We ran r2SCAN+rVV10 on trigonal Cd₂MnTe₃ (space group P3m1) and found that its mean Bader atomic volume of cadmium is 24.3 Å^3, its mean Bader atomic volume of manganese is 17.7 Å^3 and its mean Bader atomic volume of tellurium is 44.7 Å^3.

We ran r2SCAN+rVV10 on SrLaAgSe3 (space group Pnma) and found that its mean Bader atomic volume of silver is 20.9 Å^3, its mean Bader atomic volume of strontium is 20.0 Å^3, its mean Bader atomic volume of lanthanum is 21.5 Å^3 and its mean Bader atomic volume of selenium is 33.8 Å^3.